r²SCAN gives Rh2Co3Ni in C2/m (+2% uniaxial strain along [001]) a magnetic moment of 1.4 μB per atom.